Computed values

1. gaseous SbH2(NHtBu)⁺, doublet, cation of: (tert-butylamido)dihydridoantimony: ωB97X-D3(BJ) (remark: the ion is at best metastable) ZPE 4.138 eV
2. Zn2SnO4 (P4122) with Zr on 12.5% of the Zn sites (3.1×10²¹ cm⁻³), periodic array of neutral dopants, site beside 4 O, at the undoped r2SCAN lattice, site symmetry 1, no spin-orbit coupling: HSE06 on r²SCAN geometries (remark: not checked against measurements; the host is distorted throughout the cell; another form is close in energy, and other methods may prefer it; one dopant per cell can't show mixed charge states) free carriers per dopant in the host bands 0.00
3. MoSi2 (space group I4/mmm), Pd migration by the vacancy mechanism, on Si's site, paired with a vacancy of Si: RPBE on r²SCAN geometries (remark: not checked against measurements; an upper bound; activation energies built on it missed their lab check) migration barrier within the (001) plane 0.87 eV, upper bound on the barrier to 3D long-range migration, E_m 2.38 eV, E_saddle,max (solute hops) − E_min (solute–vacancy pair) 0.28 eV
4. amorphous In-Ga-Zn oxide (In:Ga:Zn = 1:3:6), O atom (bonded to 2 Ga and 1 Zn; 3.74 Å from the defect) at interstitial H (charge +1; as a hydroxyl; nearest metals Zn at 2.2 Å, Zn at 2.4 Å, Ga at 2.4 Å, In at 2.7 Å and Zn at 2.8 Å): HSE06 on r²SCAN geometries (remark: such values missed their lab check; a learned potential made the glass) ¹⁷O quadrupole coupling C_Q (eQV_zz/h) 4.07 MHz
5. Cl/Rh(111) with 5.4 Cl atoms nm⁻² adsorbed on the originally clean surface, reaction HCl(g) → Cl(surface) + 1/2 H2(g), periodic surface cell, 0.75 nm² in area: RPBE//r²SCAN+rVV10 (remark: r2SCAN+rVV10 missed its lab check; r2SCAN+rVV10's magnetism here may be an artefact) coverage-averaged reaction energy, 0 → this coverage -0.65 eV
6. abstraction reaction Nb(CH3)3Cl2 + OH → Nb(CH2)(CH3)2Cl2 + H2O in the gas phase: ωB97X-D3(BJ) (remark: a species has a lower, rearranged form) reaction entropy change ΔS at 298 K and a pressure of 1 bar 18.7 J/(mol K), zero-point vibrational energy contribution to the heat of reaction -0.6 kJ mol⁻¹
7. vanadium-doped 2H-MoSe2 (P63/mmc) at a doping level of 6.7×10²⁰ atoms/cm³ (4.17% Mo-site substitution), layered bulk, neutral dopants in a periodic supercell, undoped r2SCAN+rVV10 lattice parameters, without SOC: r²SCAN on r²SCAN+rVV10 geometries (remark: the same calculation in HSE06 missed its lab check; the sampled k-points may miss some valleys) optical (conductivity) effective mass of holes 1.10 m0, unscreened plasma frequency 0.919 eV
8. diamond cubic Si, Al–Se complex (Al(Si)–Se(Si)), N↑ − N↓ equivalent to 0 μB at q = +1 and 1 μB at q = 0: DFT (r2SCAN) (remark: such values missed their lab check) relaxation energy in charge state +1, from the equilibrium geometry of charge state 0 0.04 eV, S (q = +1, from the q = 0 geometry) 1.8, effective vibrational energy ħΩ of the charge +1 state along the +1/0 configuration coordinate 23 meV, relaxation energy in charge state 0, from the equilibrium geometry of charge state +1 0.04 eV, S (q = 0, from the q = +1 geometry) 1.7, effective vibrational energy ħΩ of the charge 0 state along the +1/0 configuration coordinate 21 meV
9. wurtzite GaN (space group P63mc), B on Ga's site next to interstitial Be, charge +1, spin 1/2, about Cs symmetry, nucleus: Ga with 4 N at 1.91 to 2.11 Å and 1 Be at 2.54 Å, 3.45 Å from the atom with the most spin, mean of 2 alike: hybrid DFT (HSE06) (remark: this charge is never the stable one) ⁶⁹Ga quadrupolar coupling constant C_Q 40.8 MHz, EFG asymmetry (V_xx − V_yy)/V_zz 0.26, net spin within the atom's Voronoi cell 0.006 electrons, N_s↑ − N_s↓ in the atom's PAW sphere 0.001 electrons, spin-up minus spin-down p occupation in the atom's PAW sphere 0.001 electrons, integrated d spin density inside the atomic PAW sphere 0.002 electrons
10. zinc-blende InP, Au-for-In substitution (Au(In)), defect charge of -2: DFT (r2SCAN) (remark: such values missed their lab check, which had only other elements; one k-point can split like atoms by about 0.3 eV) initial-state E_B(defective) − E_B(pristine) for P 2p, averaged over 4 atoms 2.4 Å from the defect center -0.64 eV, initial-state E_B(defective) − E_B(pristine) for In 3d, averaged over 11 atoms 4.1 Å from the defect center -0.58 eV
11. cubic Y2O3 (space group Ia-3), Zn on Y's site, on the Y site with 6 O neighbours at a mean 2.28 Å, net spin 2 μB at charge +1 and 1 μB at charge 0: DFT (r2SCAN) (remark: the same atoms are lower as another defect) mass-weighted displacement ΔQ between charge states +1 and 0 2.00 amu^½ Å, peak atomic displacement for the +1/0 charge-state pair 0.11 angstrom
12. amorphous In-Ga-Zn-O (In:Ga:Zn = 5:1:3), O atom (bonded to 2 In and 2 Zn; 3.69 Å from the defect) at an O vacancy (charge 0; the missing O was bonded to 2 In and 2 Zn; nearest metals Zn at 1.6 Å, Zn at 1.7 Å, In at 2.0 Å, In at 2.3 Å and Ga at 3.3 Å): DFT (r2SCAN) (remark: not checked against measurements; a learned potential made the glass; the structure isn't a minimum in HSE06; with the core hole its sign may differ) O 1s BE shift (initial state only) vs. mean O BE of the defect-free film 0.30 eV, ΔE_B(O 1s, initial state) with respect to the same site in the defect-free cell 0.08 eV
13. amorphous In-Ga-Zn-O (In:Ga:Zn = 2:1:1), In atom (neighbours O at 2.12, 2.15, 2.19, 2.21 and 2.38 Å; nearest metal In at 3.13 Å; 2.16 Å from the defect) at an O vacancy holding one H (charge 0; as H on metal; the missing O was bonded to 2 In and 1 Ga; nearest metals In at 1.7 Å, Ga at 2.0 Å, In at 2.2 Å, Zn at 3.8 Å and In at 3.9 Å): HSE06 on r²SCAN geometries (remark: a learned potential made the glass; it may ionize in a larger cell; this form is never the stable one in HSE06) N_s↑ − N_s↓ in the atom's PAW sphere 0.070 electrons, on-site p spin magnetisation within the PAW radius 0.045 electrons, d contribution to the atomic spin moment inside the PAW sphere 0.009 electrons
14. amorphous In-Ga-Zn-O (In:Ga:Zn = 3:2:1), O atom (neighbours Zn at 2.08 Å (which has 4 O), In at 2.15 Å (6 O), In at 2.18 Å (6 O), In at 2.23 Å (6 O); 2.7 Å from the defect) at an O vacancy (charge +2; the missing O was bonded to 1 Ga and 3 Zn; nearest metals Zn at 2.4 Å, Zn at 2.5 Å, Zn at 2.6 Å, Ga at 2.7 Å and In at 3.1 Å), broadened by 1 eV, energy scale aligned to the experimental peak of ZnO: r²SCAN with a full core hole (remark: such values missed their lab check; a learned potential made the glass) rising-edge energy at 0.25 Mb in the O K-edge absorption spectrum 531.60 eV, O K-edge XAS centroid (528–548 eV) 538.15 eV, O K-edge XAS peak position (1st of 3 peaks) 533.0 eV, energy of the 2nd of 3 peaks in the O K-edge XANES 535.1 eV, E_peak (O K-edge absorption, peak 3 of 3) 537.4 eV
15. clean RuAl(110) surface, ordered monolayer of the thiol C18H38S (R-SH → RS* + ½ H2, R = octadecyl), areal density 3.99 nm⁻², 1-molecule supercell: rev-vdW-DF2 (remark: this kind of calculation missed its lab check; r2SCAN+rVV10's magnetism here may be an artefact) ML thickness (top atom of uncoated substrate to top atom of film, leaving out H) 18.0 angstrom
16. α-quartz SiO2(0001) with 9.7 geminal silanols per nm², 9.7 per nm² of which had OH swapped for Cl, recoil ejection of SiCl3 from the surface, single trajectory, recoil energy 15.58 eV, whole SiCl3 group kicked along the outward surface normal, 1 Si–O bond to the surface, group's Si atom 1.94 Å below the topmost atom, 1.44 nm² cell, 0 K: r²SCAN molecular dynamics greatest atomic displacement in the substrate at the instant the recoiling SiCl3 escapes 2.80 angstrom